First-principles data

SiH$_2$I on Si-terminated NbSi$_2$(10$\bar{1}$2) with 7.8 preadsorbed CH$_3$O per nm² (simulation cell of 1.53 nm² in the surface plane) was studied in rev-vdW-DF2 (remark: this method missed its lab check on clean surfaces; the surface itself rearranges; the layer rearranges into a higher form than its reference, and a lower one may exist; an adsorbed state may be short-lived), where its formation energy E$_f$ with respect to gaseous SiH$_4$, HI and H$_2$ equals -0.27 eV. CH$_2$C(O)CCHC on the (100) surface of iridium was studied in r2SCAN+rVV10//rev-vdW-DF2 (remark: the same calculation in rev-vdW-DF2 missed its lab check), where its formation energy E$_f$ with respect to gaseous CH$_4$, H$_2$O and H$_2$ equals 5.17 eV. Within optB88-vdW//rev-vdW-DF2, Al(CH$_3$)$_3$Cl adsorbed on the Al/Cu-terminated (001) surface of η2-CuAl, indexed with b < c < a (remark: the same calculation in rev-vdW-DF2 missed its lab check) is found to have a ΔE$_{form}$ (ref. Al(s), CH$_4$(g), HCl(g), H$_2$(g)) of -1.13 eV. CHC(O)CHCC on the (100) surface of rhodium was studied in optB88-vdW//rev-vdW-DF2 (remark: the same calculation in rev-vdW-DF2 missed its lab check), where its formation energy E$_f$ with respect to gaseous CH$_4$, H$_2$O and H$_2$ equals 5.83 eV. O-site F in amorphous In-Ga mixed oxide ([In]:[Ga] = 3:1) (site-averaged (n = 3), defect anion environment 3 In + 1 Ga, E$_F$ at the conduction band minimum, reference states ½F$_2$ and ½O$_2$) was studied in HSE06 (remark: a learned potential made the glass; not checked against measurements; some sites trap no further electrons), where its energy required to form the defect in charge state +1 equals -1.13 eV. Within r2SCAN, interstitial Cl in amorphous In-Ga-Zn oxide (In:Ga:Zn = 4:1:1) (at a site where it rests at charge -1 as a chloride ion, with Cl bonded to Zn at 2.40 Å, In at 2.55 Å, In at 2.78 Å, In at 2.98 Å, Fermi level at the conduction band minimum, against ½Cl2) (remark: a learned potential made the glass; not checked against measurements; one site in one model; includes a lasting rearrangement of the glass) is found to have an energy required to form the defect in charge state -1 of -0.44 eV. Mo(N(CH$_3$)$_2$)3 adsorbed on the Mo(321) surface carrying 7.2 preadsorbed C atoms per nm² (simulation cell of 1.67 nm² in the surface plane) was studied in r2SCAN+rVV10//rev-vdW-DF2 (remark: the same calculation in rev-vdW-DF2 missed its lab check on clean surfaces; the surface itself rearranges), where its ΔE$_{form}$ (ref. Mo(s), CH$_4$(g), NH$_3$(g), H$_2$(g)) equals 2.80 eV and its change in adsorbate binding energy from the clean surface (positive = weakened, negative = strengthened) equals -0.13 eV. the C interstitial near the SiO$_2$/4H-SiC(1$\bar{1}$00) interface (1.0 Å into the amorphous SiO2 from interface 2, bonded to 1 C + 1 O at charge +2, bonded to 1 C + 1 O + 1 Si at charge -2, Fermi level at the VBM of 4H-SiC, against graphite) was studied in HISS (remark: one site in one model; not checked against measurements), where its formation energy of the +2 charge state equals 0.28 eV, its formation energy of the +1 charge state equals 0.82 eV and its formation energy of the -1 charge state equals 5.64 eV. Within DD-PBE0, fluorine incorporated in place of oxygen in an amorphous oxide of In, Ga and Zn in the atomic ratio 5:1:6 (on O site, pre-defect bond distances 1.87 Å to Ga and 2.02/2.10/2.14 Å to Zn, E$_C$ − E$_F$ = 0, w.r.t. ½F$_2$ and ½O$_2$) (remark: a learned potential made the glass; not checked against measurements; one site in one model; may include the glass's own relaxation; includes a lasting rearrangement of the glass) is found to have an energy required to form the defect in charge state +1 of -1.28 eV. Within PBEsol on r2SCAN geometries, a neutral silicon monovacancy in nickel disilicide (Fm$\bar{3}$m, No. 225) (rich limits from the elemental reference phases or the onset of spontaneous vacancy formation, neglecting secondary compound phases) (remark: not checked against measurements) is found to have a formation energy under Ni-rich conditions of 0.03 eV and a formation energy under Si-rich conditions of 0.71 eV. Within r2SCAN+rVV10//rev-vdW-DF2, C$_2$H$_5$ adsorbate on Ni$_2$Al$_3$(10$\bar{1}$1), Al-terminated (remark: the same calculation in rev-vdW-DF2 missed its lab check) is found to have an energy of formation from CH$_4$(g) and H$_2$(g) of 0.55 eV. Within rev-vdW-DF2, CH$_2$ adsorbed on ethylbenzene-precovered Ru(0001) (1.3 PhEt/nm²) (1.59 nm² cell, PhEt: ethylbenzene) (remark: this method missed its lab check on clean surfaces) is found to have an energy of formation from CH$_4$(g) and H$_2$(g) of 0.45 eV. Within HISS, an H atom in an interstitial position near the boundary between orthorhombic HfO$_2$(100) and amorphous SiO$_2$ (1.5 Å into the amorphous SiO2 from interface 2, bonded to 1 O at charge +1, bonded to 1 Hf + 1 Si at charge -1, Fermi level at the VBM of orthorhombic HfO2, against H2 molecules) (remark: one site in one model; the H stays a proton, with its electrons on the stack's own atoms; not checked against measurements) is found to have a formation energy of the 0 charge state of 2.00 eV. amorphous indium gallium zinc oxide (In:Ga:Zn = 3:1:1 in atomic ratio) with interstitial fluorine (site where it relaxes to a fluoride ion in the -1 charge state, F coordinated to two In (2.20, 2.25 Å) and one Zn (2.26 Å), Fermi level at the CBM, referenced to ½F$_2$) was studied in r2SCAN (remark: a learned potential made the glass; not checked against measurements; one site in one model), where its energy required to form the defect in charge state -1 equals -2.74 eV. Within r2SCAN, interstitial H near the interface of amorphous La2O3 on amorphous SiO2 (3.0 Å into the amorphous La2O3 from interface 2, bonded to 1 La + 1 O at charge +1, bonded to 3 La at charge -1, Fermi level at the VBM of amorphous La2O3, against H2 molecules) (remark: one site in one model; the H stays a proton, with its electrons on the stack's own atoms; not converged with the cell's size; not checked against measurements) is found to have a formation energy of the 0 charge state of 1.52 eV. Within r2SCAN+rVV10//rev-vdW-DF2, Hf(HN(CH3)2)CpN adsorbed on Hf/N-terminated HfN(100) (remark: the same calculation in rev-vdW-DF2 missed its lab check) is found to have a ΔE$_{form}$ (ref. Hf(s), CH$_4$(g), NH$_3$(g), H$_2$(g)) of 5.43 eV. Ni(PF3)2 adsorbed on Al-terminated NiAl(100) was studied in r2SCAN+rVV10//rev-vdW-DF2 (remark: the same calculation in rev-vdW-DF2 missed its lab check), where its ΔE$_{form}$ (ref. Ni(s), HF(g), PH$_3$(g), H$_2$(g)) equals -6.57 eV. Cl_i in a melt-quenched a-InGaZnO$_4$ model, dT/dt = -270 K/ps during the quench (site where the defect resides as a chloride anion in charge state -1, Cl coordinated by Zn (2.38 Å), Zn (2.40 Å) and In (2.75 Å), Fermi level at the conduction band minimum, relative to ½Cl$_2$) was studied in r2SCAN (remark: a learned potential made the glass; not checked against measurements; one site in one model), where its energy required to form the defect in charge state -1 equals -1.06 eV. Within HSE06 (relaxed in HSE06), an O vacancy in amorphous In-Sn oxide (In:Sn = 5:1) (mean over sites, Fermi level at the conduction band minimum, against ½O2) (remark: a learned potential made the glass; not checked against measurements) is found to have an energy required to form the defect in charge state +2 of 1.62 eV. interstitial H near the interface of orthorhombic Hf0.5Zr0.5O2(100) on amorphous SiO2 (6.4 Å into the amorphous SiO2 from interface 1, bonded to 1 O at charge +1, bonded to 1 Si at charge -1, Fermi level at the VBM of orthorhombic Hf0.5Zr0.5O2, against H2 molecules) was studied in r2SCAN (remark: one site in one model; the H stays a proton, with its electrons on the stack's own atoms; not checked against measurements), where its formation energy of the 0 charge state equals 2.20 eV. F interstitial near the amorphous Al$_2$O$_3$/amorphous InGaZn$_4$O$_7$ interface (located 0.1 Å inside the amorphous Al$_2$O$_3$ layer from interface 1, coordinated by 1 Al + 1 Zn at charge +1 and by 2 Al at charge -1, Fermi level set to the amorphous InGaZn$_4$O$_7$ VBM, chemical potential from the F$_2$ molecule) was studied in r2SCAN (remark: one site in one model; includes a wider rearrangement of the stack; the defect moves or rebonds away from this site; not converged with the cell's size; not checked against measurements), where its formation energy of the +1 charge state equals -0.96 eV, its formation energy of the 0 charge state equals -1.30 eV and its formation energy of the -1 charge state equals -1.22 eV. an H atom in an interstitial position near the boundary between orthorhombic Hf$_{0.5}$Zr$_{0.5}$O$_2$(100) and amorphous Al$_2$O$_3$ (6.4 Å into the orthorhombic Hf0.5Zr0.5O2 from interface 1, bonded to 1 O at charge +1, bonded to 1 Hf + 2 Zr at charge -1, Fermi level at the VBM of orthorhombic Hf0.5Zr0.5O2, against H2 molecules) was studied in r2SCAN (remark: one site in one model; the H stays a proton, with its electrons on the stack's own atoms; not checked against measurements), where its formation energy of the 0 charge state equals 2.48 eV. Within HSE06, an O interstitial near where HfO$_2$ meets the (0001) face of GaN (0.5 Å into the GaN from interface 1, the Ga face, (0001), of GaN against HfO2, bonded to 4 Ga at charge +1, bonded to 1 Ga + 1 Hf + 1 N at charge 0, Fermi level at the VBM of GaN, against O2 molecules) (remark: one site in one model; not checked against measurements) is found to have a formation energy of the 0 charge state of 0.66 eV. interstitial F in amorphous In-Ga-Zn oxide (In:Ga:Zn = 5:1:3) (at a site where it rests at charge -1 as a fluoride ion, with F bonded to Ga at 2.10 Å, In at 2.33 Å, Zn at 2.35 Å, In at 2.48 Å, Fermi level at the conduction band minimum, against ½F2) was studied in r2SCAN (remark: a learned potential made the glass; not checked against measurements; one site in one model), where its energy required to form the defect in charge state -1 equals -3.33 eV.